According to r2SCAN+rVV10, GeAsTe3 (P-31m) has a root-mean-square displacement of germanium along the c axis at 298 K of 0.148 Å, an rms thermal displacement of Ge atoms normal to the c axis at 298 K of 0.124 Å, a root-mean-square displacement of arsenic along the c axis at 298 K of 0.184 Å, an rms thermal displacement of As atoms normal to the c axis at 298 K of 0.153 Å, a root-mean-square displacement of tellurium along the c axis at 298 K of 0.146 Å and an rms thermal displacement of Te atoms normal to the c axis at 298 K of 0.134 Å. According to r2SCAN+rVV10, ThOTe (#129) has a root-mean-square displacement of thorium along the c axis at 298 K of 0.080 Å, an rms thermal displacement of Th atoms normal to the c axis at 298 K of 0.063 Å, a root-mean-square displacement of oxygen along the c axis at 298 K of 0.085 Å, an rms thermal displacement of O atoms normal to the c axis at 298 K of 0.080 Å, a root-mean-square displacement of tellurium along the c axis at 298 K of 0.083 Å and an rms thermal displacement of Te atoms normal to the c axis at 298 K of 0.075 Å. At the r²SCAN level, Li2CeN2 (#164) shows a root-mean-square displacement of lithium along the c axis at 298 K of 0.096 Å, an rms thermal displacement of Li atoms normal to the c axis at 298 K of 0.128 Å, a root-mean-square displacement of cerium along the c axis at 298 K of 0.079 Å, an rms thermal displacement of Ce atoms normal to the c axis at 298 K of 0.057 Å, a root-mean-square displacement of nitrogen along the c axis at 298 K of 0.077 Å and an rms thermal displacement of N atoms normal to the c axis at 298 K of 0.085 Å. At the r²SCAN level, YNi4Si (#65) shows a r.m.s. amplitude of vibration of yttrium parallel to the a axis at 298 K of 0.069 Å, a √⟨u_b²⟩ of Y at 298 K of 0.073 Å, a root-mean-square displacement of yttrium along the c axis at 298 K of 0.084 Å, a r.m.s. amplitude of vibration of nickel parallel to the a axis at 298 K of 0.077 Å, a √⟨u_b²⟩ of Ni at 298 K of 0.076 Å and a root-mean-square displacement of nickel along the c axis at 298 K of 0.065 Å. At the r²SCAN level, BiMgO(PO4) (#14) shows a r.m.s. amplitude of vibration of phosphorus parallel to the a axis at 298 K of 0.073 Å, a √⟨u_b²⟩ of P at 298 K of 0.062 Å, a root-mean-square displacement of phosphorus along the c axis at 298 K of 0.067 Å, a r.m.s. amplitude of vibration of oxygen parallel to the a axis at 298 K of 0.094 Å, a √⟨u_b²⟩ of O at 298 K of 0.089 Å and a root-mean-square displacement of oxygen along the c axis at 298 K of 0.093 Å. At the r2SCAN+U level, Fe3Si2O8 (P21/c) shows a r.m.s. amplitude of vibration of iron parallel to the a axis at 298 K of 0.074 Å, a √⟨u_b²⟩ of Fe at 298 K of 0.067 Å, a root-mean-square displacement of iron along the c axis at 298 K of 0.067 Å, a r.m.s. amplitude of vibration of silicon parallel to the a axis at 298 K of 0.067 Å, a √⟨u_b²⟩ of Si at 298 K of 0.061 Å and a root-mean-square displacement of silicon along the c axis at 298 K of 0.060 Å. At the r²SCAN level, NiHf2S4 (#8) shows a r.m.s. amplitude of vibration of nickel parallel to the a axis at 298 K of 0.084 Å, a √⟨u_b²⟩ of Ni at 298 K of 0.085 Å, a root-mean-square displacement of nickel along the c axis at 298 K of 0.092 Å, a r.m.s. amplitude of vibration of hafnium parallel to the a axis at 298 K of 0.080 Å, a √⟨u_b²⟩ of Hf at 298 K of 0.072 Å and a root-mean-square displacement of hafnium along the c axis at 298 K of 0.072 Å. According to r²SCAN, β-Li2SO4 has a r.m.s. amplitude of vibration of lithium parallel to the a axis at 298 K of 0.118 Å, a √⟨u_b²⟩ of Li at 298 K of 0.123 Å, a root-mean-square displacement of lithium along the c axis at 298 K of 0.127 Å, a r.m.s. amplitude of vibration of sulfur parallel to the a axis at 298 K of 0.094 Å, a √⟨u_b²⟩ of S at 298 K of 0.091 Å and a root-mean-square displacement of sulfur along the c axis at 298 K of 0.094 Å. At the r²SCAN level, SnAs2O4 (#14) shows a r.m.s. amplitude of vibration of tin parallel to the a axis at 298 K of 0.129 Å, a √⟨u_b²⟩ of Sn at 298 K of 0.105 Å, a root-mean-square displacement of tin along the c axis at 298 K of 0.132 Å, a r.m.s. amplitude of vibration of arsenic parallel to the a axis at 298 K of 0.119 Å, a √⟨u_b²⟩ of As at 298 K of 0.120 Å and a root-mean-square displacement of arsenic along the c axis at 298 K of 0.124 Å. According to r²SCAN, CaCu5-type YNi5 has a root-mean-square displacement of yttrium along the c axis at 298 K of 0.093 Å, an rms thermal displacement of Y atoms normal to the c axis at 298 K of 0.074 Å, a root-mean-square displacement of nickel along the c axis at 298 K of 0.064 Å and an rms thermal displacement of Ni atoms normal to the c axis at 298 K of 0.078 Å. At the r²SCAN level, MgTi2O5 (Cmc21) shows a r.m.s. amplitude of vibration of magnesium parallel to the a axis at 298 K of 0.067 Å, a √⟨u_b²⟩ of Mg at 298 K of 0.068 Å, a root-mean-square displacement of magnesium along the c axis at 298 K of 0.082 Å, a r.m.s. amplitude of vibration of titanium parallel to the a axis at 298 K of 0.064 Å, a √⟨u_b²⟩ of Ti at 298 K of 0.069 Å and a root-mean-square displacement of titanium along the c axis at 298 K of 0.064 Å. At the r²SCAN level, Ba2CaMgAl2F14 (C2/c) shows a r.m.s. amplitude of vibration of magnesium parallel to the a axis at 298 K of 0.086 Å, a √⟨u_b²⟩ of Mg at 298 K of 0.080 Å, a root-mean-square displacement of magnesium along the c axis at 298 K of 0.079 Å, a r.m.s. amplitude of vibration of aluminum parallel to the a axis at 298 K of 0.079 Å, a √⟨u_b²⟩ of Al at 298 K of 0.076 Å and a root-mean-square displacement of aluminum along the c axis at 298 K of 0.080 Å.